First-principles data

Within PBEsol on HSE06 geometries, the point defect P_Ga in zinc-blende gallium phosphide [F-43m] (charge +1, spin 1/2, about C3v symmetry, nucleus: P with 3 Ga at 2.34 to 2.35 Å and 1 P at 2.57 Å, with the most spin) (remark: the isotropic part lacks core polarization; in a test radical the isotropic part was over 25% off the all-electron value) is found to have an isotropic ³¹P hyperfine coupling a of 519 MHz and an axial ³¹P hyperfine coupling b (A∥ = a + 2b) of 105 MHz.
the removal of NCO from gaseous As(NCO)3 to leave As(NCO)2 was studied in CCSD(T)//ωB97X-D3(BJ) (remark: not checked against measurements), where its bond dissociation energy at 0 K equals 3.34 eV.
An O atom (bonded to 2 Ga; to 3 Ga without the defect; 3.12 Å from the defect) at an O vacancy holding one H (charge +1; as H on metal; the missing O was bonded to 3 Ga; nearest metals Ga at 1.9 Å, Ga at 2.2 Å, Ga at 2.2 Å, Ga at 3.2 Å and Ga at 3.4 Å) in amorphous Ga2O3 was studied in r²SCAN (remark: not checked against measurements; a learned potential made the glass; without the cell's charged background, about 0.2 eV higher per unit of positive charge; with the core hole its sign may differ), where its initial-state O 1s binding-energy shift (relative to its element's mean in the defect-free film) equals -1.08 eV and its initial-state O 1s binding-energy shift (relative to the same atom without the defect) equals -0.53 eV.
the gas-phase proton-transfer reaction Ti(CH3)Cl3 + CH3OH → Ti(CH3O)(CH3)Cl2 + HCl was studied in transition-state theory with Eckart tunneling on PBE0-D3(BJ)//ωB97X-D3(BJ) (remark: the same calculation in ωB97M-V missed its lab check on rates), where its log10 of the rate constant in cm³ molecule⁻¹ s⁻¹ (100 °C, high-pressure limit) equals -16.0, its log10 of the rate constant in cm³ molecule⁻¹ s⁻¹ (200 °C, high-pressure limit) equals -15.6, its log10 of the rate constant in cm³ molecule⁻¹ s⁻¹ (300 °C, high-pressure limit) equals -15.3 and its log10 of the rate constant in cm³ molecule⁻¹ s⁻¹ (400 °C, high-pressure limit) equals -15.1.
Within r²SCAN molecular dynamics, one impact of a neutral 25 eV H atom on rearranged form of amorphous Si3N4 with NH2 and NH (incident along the normal, on a line that passes 1.12 Å from N 4.2 Å below the top and 0.41 Å from Si 5.2 Å below the top, slab at 0 K, depths below the host's highest atom, negative above it) (remark: the slab is thin for this impact; one trajectory, not a mean; a learned potential made the glass) is found to have a depth of the projectile (at 0.1 fs) of -0.89 Å, a depth of the projectile (at 1 fs) of -0.26 Å, a depth of the projectile (at 2 fs) of 0.37 Å, a depth of the projectile (at 2.9 fs) of 1.00 Å, a depth of the projectile (at 3.8 fs) of 1.63 Å and a depth of the projectile (at 4.7 fs) of 2.26 Å.
The V_Hf-F_O complex in hafnium silicate (HfSiO4) [I4_1/amd] (charge 0, spin 1/2, about C1 symmetry, nucleus: Hf with 8 O at 2.11 to 2.27 Å, 4.17 Å from the atom with the most spin) was studied in DD-PBE0 on HSE06 geometries (remark: this charge is never the stable one; the isotropic part lacks core polarization), where its isotropic ¹⁷⁷Hf hyperfine coupling a equals -1.30 MHz and its axial ¹⁷⁷Hf hyperfine coupling b (A∥ = a + 2b) equals 0.13 MHz.
A Zn atom (bonded to 4 O; 3.26 Å from the defect) at an O vacancy (charge 0; the missing O was bonded to 4 Zn; nearest metals Zn at 1.6 Å, Zn at 1.7 Å, Zn at 1.7 Å, Zn at 2.0 Å and Zn at 3.1 Å) in non-crystalline Ga-Zn oxide of metal composition Ga:Zn = 1:5 was studied in HSE06 on r²SCAN geometries (remark: such values missed their lab check; a learned potential made the glass), where its quadrupole coupling C_Q of ⁶⁷Zn equals 28.8 MHz.
oxygen vacancy (V_O) in the vicinity of the Si2N2O/Si(001) interface (a-Si2N2O side, 2.7 Å from interface 1, site with 2 Si nearest neighbors) was studied in HSE (remark: one site in one model; shallow levels aren't counted; the defect moves or rebonds away from this site), where its stable charge across the gap of Si equals 0.00 e.
In migration by the vacancy mechanism in Ta2AlC [P63/mmc] (on Al's site, paired with a vacancy of Al) was studied in optB86b-vdW on r²SCAN geometries (remark: the same calculation in r2SCAN missed its lab check; diffusion in real samples may be far faster), where its activation energy of diffusion with equilibrium vacancies (against bulk Al) equals 3.45 eV.
Within r²SCAN-D4//ωB97X-D3(BJ), the gas-phase dissociative ionization e⁻ + CuF(hfac) → CuF⁺ + hfac + 2 e⁻ (hfac: hexafluoroacetylacetonato) (remark: not checked against measurements) is found to have a thermochemical threshold energy at 0 K of 13.98 eV.
phosphorus at the coincidence interface joining Rh(111) to a graphene bilayer (a single solute atom per 0.81 nm², 13:16 in-plane cell ratio, misoriented by 13.9°, graphene strained -1.6%/-1.6%) was studied in r²SCAN+rVV10 (remark: not checked against measurements; an idealized interface, with no sites tried inside the graphene; the host has moments that may be an artifact), where its free-surface segregation energy from a substitutional site in bulk Rh (negative if bound) (solute on the graphene fracture surface) equals 3.78 eV.
A Ga atom (bonded to 4 O; 3.88 Å from the defect) at an O vacancy with one H 2.3 Å away (charge -1; as H on metal; the missing O was bonded to 2 In and 1 Ga; the metals nearest to the vacant site are Ga at 1.4 Å, In at 1.8 Å, In at 2.2 Å, Ga at 3.3 Å and Zn at 3.5 Å) in a-InGaZnO4 (cooling rate 3 K/ps) was studied in HSE06 on r²SCAN geometries (remark: such values missed their lab check; a learned potential made the glass; metals trap two of the electrons, and in HSE06 such forms are almost never as stable as charge +1), where its quadrupole coupling C_Q of ⁷¹Ga equals -14.4 MHz.
The band of the O-C stretch of CH3 bonded to O (the 3rd highest in wavenumber of 3 such; one mode per cell) at the reacting site after the step O-H* + Hf(OMe)4 → O-Hf(OMe)3* + MeOH on (101) surface of α-cristobalite SiO2 with 4.9 Q³ silanols/nm² (1.6 nm² per periodic cell) was studied in GGA-PBEsol (remark: not checked against measurements; the product may have lower forms), where its infrared intensity (per cell, field normal to the surface) equals 7.5 km/mol.
Al on Y's site in cubic Y2O3 [Ia-3] (charge +1, spin 1/2, on the Y site with 6 O at a mean 2.28 Å, about C1 symmetry, nucleus: Y with 6 O at 2.23 to 2.39 Å, 2.23 Å from the atom with the most spin) was studied in HSE (remark: the isotropic part lacks core polarization), where its principal ⁸⁹Y hyperfine value (smallest in size) equals 8.75 MHz, its principal ⁸⁹Y hyperfine value (middle in size) equals 9.00 MHz and its principal ⁸⁹Y hyperfine value (largest in size) equals 9.51 MHz.
The Ti_Zr-La_Zr complex in monoclinic zirconia [P2_1/c] (charge -2, spin 1/2, about C1 symmetry, nucleus: O with 1 Ti at 2.02 Å and 2 Zr at 2.02 to 2.14 Å, 2.02 Å from the atom with the most spin) was studied in PBEsol on HSE06 geometries, where its isotropic ¹⁷O hyperfine coupling a equals 3.93 MHz, its axial ¹⁷O hyperfine coupling b (A∥ = a + 2b) equals -1.44 MHz, its quadrupole coupling eQVzz/h of ¹⁷O equals -0.59 MHz and its net spin on the atom (in its Voronoi cell) equals 0.011 electrons.
the reaction Rh(acac)3* → Rh(acac)2* + acac* on Al/Rh-terminated RhAl(110) (acac: acetylacetonate) was studied in RPBE//rev-vdW-DF2 (remark: the barrier may be far too high, as the path may not begin at the reactant's lowest pose; DFT didn't follow the whole path; the reactant is unbound in this method, so this means little), where its activation barrier from the adsorbed reactant equals 0.56 eV.